Calculated properties

CuH3Pd5Zn (I4mm, tetragonal) / r²SCAN+rVV10 / bulk modulus 173 GPa
Er4O24RbTa2TlW4 (P-1, triclinic) / r2SCAN meta-GGA / bulk modulus 63 GPa
Ca3Ga2Pt2 (Pbcm, orthorhombic) / r2SCAN meta-GGA / bulk modulus 68 GPa
ordered Mg0.5Cd0.5Sb2 (C2, monoclinic) / r²SCAN+rVV10 / bulk modulus 35 GPa
Ag3Au5S4 (R-3m) / r2SCAN meta-GGA / bulk modulus 45 GPa
KAcS2 (I41/amd) / r²SCAN+rVV10 / bulk modulus 44 GPa
N5Zr4 (I4/m, tetragonal) / r2SCAN meta-GGA / bulk modulus 211 GPa
MgTiAs2O8 (Cmm2) / r2SCAN meta-GGA / bulk modulus 211 GPa